BaBiF$_{6}$ [R-3m, rhombohedral], at 4 gigapascals by r2SCAN+rVV10 => average DOS within approximately ±0.2 eV of the Fermi level 0.416 states/eV per atom
ZrNi$_{2}$Al$_{5}$ [I4/mmm, tetragonal] by SOGGA => average DOS within approximately ±0.2 eV of the Fermi level 0.304 states/eV per atom
TaMnAu$_{6}$ [C2/m, monoclinic] by HSE => average DOS within approximately ±0.2 eV of the Fermi level 0.308 states/eV per atom, spin polarization near E$_{F}$ -10.13 %, highest spin magnetic moment among all atomic sites 4.609 Bohr magnetons
Fe$_{2}$Co$_{3}$Pt$_{2}$Ni [I-4m2, tetragonal] by HSE => average DOS within approximately ±0.2 eV of the Fermi level 0.422 states/eV per atom, spin polarization near E$_{F}$ -58.39 %, highest spin magnetic moment among all atomic sites 3.384 Bohr magnetons
TaNb2MoC4 [Cm] by r2SCAN+SOC => average DOS within approximately ±0.2 eV of the Fermi level 0.265 states/eV per atom
Pd$_{5}$Ag$_{2}$Sb [I4/mmm, tetragonal] by OFR2 => average DOS within approximately ±0.2 eV of the Fermi level 0.442 states/eV per atom
ScWB$_{2}$ [Amm2, orthorhombic] by r²SCAN => average DOS within approximately ±0.2 eV of the Fermi level 0.318 states/eV per atom
Pt$_{2}$Au$_{3}$ [R-3m, rhombohedral], at 2 gigapascals by r²SCAN => average DOS within approximately ±0.2 eV of the Fermi level 0.428 states/eV per atom
Zr$_{6}$CuBi$_{2}$ [P-62m, hexagonal] by vdW-DF-cx => average DOS within approximately ±0.2 eV of the Fermi level 0.828 states/eV per atom
Co7Cu [Fm-3m] by r²SCAN => average DOS within approximately ±0.2 eV of the Fermi level 0.890 states/eV per atom, spin polarization near E$_{F}$ -68.80 %, c$_{11}$ 199.2 GPa, c$_{12}$ 203.1 GPa, c$_{44}$ 143.4 GPa, highest spin magnetic moment among all atomic sites 1.892 Bohr magnetons
K$_{2}$Tl$_{3}$ [I4/mmm, tetragonal] by r²SCAN (remark: doubtful) => average DOS within approximately ±0.2 eV of the Fermi level 0.199 states/eV per atom
Ge$_{3}$Se$_{4}$ [C2/m, monoclinic] by GGA-PBEsol => average DOS within approximately ±0.2 eV of the Fermi level 0.345 states/eV per atom
MgRuCo$_{2}$C [P4/mmm, tetragonal] by PBEsol+SOC => average DOS within approximately ±0.2 eV of the Fermi level 1.036 states/eV per atom, highest spin magnetic moment among all atomic sites 0.839 Bohr magnetons, highest atom-resolved orbital moment m$_{L}$ in absolute value 0.032 Bohr magnetons
La$_{2}$PdP$_{2}$ [P6$_{3}$/mmc, hexagonal], at 1.5 gigapascals by GGA-PBEsol => average DOS within approximately ±0.2 eV of the Fermi level 0.307 states/eV per atom
IrRh$_{2}$Fe$_{3}$Cu$_{2}$ [Fmmm, orthorhombic] by r²SCAN => average DOS within approximately ±0.2 eV of the Fermi level 0.567 states/eV per atom, spin polarization near E$_{F}$ -8.33 %, highest spin magnetic moment among all atomic sites 3.136 Bohr magnetons
NiCu$_{4}$Al$_{2}$ [I4mm, tetragonal] by r²SCAN (remark: doubtful: the cells may differ in a second way, such as a distortion that only some of them made, so their differences needn't come from the stated change) => average DOS within approximately ±0.2 eV of the Fermi level 0.370 states/eV per atom